DFT results

DFT (r2SCAN) gives Ir3WO8 (Immm) a mean atomic volume of 10.9 Å³ per atom.

r2SCAN+U predicts that CoGaNbO6 (P2/c) has a mean atomic volume of 10.7 Å³ per atom.

r2SCAN+rVV10 gives Sc2Si2N4Se (R-3m) a mean atomic volume of 12.0 Å³ per atom.

DFT (r2SCAN) gives Sr4CaSi2 (C2/c) a mean atomic volume of 36.3 Å³ per atom.

r2SCAN+rVV10 gives NaZnAl2N3 (Pbca) a mean atomic volume of 11.4 Å³ per atom.

rev-vdW-DF2 predicts that La12Cu5AlSi3S28 (P1) has a mean atomic volume of 22.0 Å³ per atom.

r2SCAN+U gives MnFe3O2(PO4)2 (P-1) a mean atomic volume of 10.9 Å³ per atom.

DFT (r2SCAN) gives lithium thulium oxide (I4_1/amd) a mean atomic volume of 12.0 Å³ per atom.

DFT (r2SCAN) gives NbGe5 (Cmcm) a mean atomic volume of 19.8 Å³ per atom.

r2SCAN+rVV10 predicts that Fe2CH4S3 (Cmcm) has a mean atomic volume of 15.2 Å³ per atom.

DFT (r2SCAN) predicts that Re3FeB4 (P-6m2) has a mean atomic volume of 10.3 Å³ per atom.

DFT (r2SCAN) gives MnN2 (Pa-3) a mean atomic volume of 8.6 Å³ per atom.

r2SCAN+rVV10 predicts that CdInBiTe (P2/m) has a mean atomic volume of 35.0 Å³ per atom.

DFT (r2SCAN) predicts that quadruple perovskite LaMn3Cr4O12 has a mean atomic volume of 10.1 Å³ per atom.

DFT (r2SCAN) gives Y2AlGe2 (Immm) a mean atomic volume of 21.3 Å³ per atom.

SCAN predicts that Ag2NbSbO6 (C2/m) has a mean atomic volume of 14.1 Å³ per atom.

r2SCAN+rVV10 gives NiScSe (P2/m) a mean atomic volume of 17.8 Å³ per atom.

r2SCAN+U predicts that Mn4AlW2SiO12 (P-1) has a mean atomic volume of 10.0 Å³ per atom.

DFT (r2SCAN) predicts that thiospinel CoRh2S4 (Fd-3m) has a mean atomic volume of 16.9 Å³ per atom.

DFT (r2SCAN) predicts that B3O3N (R32) has a mean atomic volume of 9.5 Å³ per atom.

DFT (r2SCAN) gives W2MoN5 (C222_1) a mean atomic volume of 11.6 Å³ per atom.

r2SCAN+rVV10 gives Si3As2Se3 (Cmc2_1) a mean atomic volume of 24.2 Å³ per atom.

r2SCAN+U predicts that LiBa4MnWTeO12 (R3m) has a mean atomic volume of 14.0 Å³ per atom.

DFT (r2SCAN) predicts that Mn2NiCu5 (P4/mmm) has a mean atomic volume of 12.1 Å³ per atom.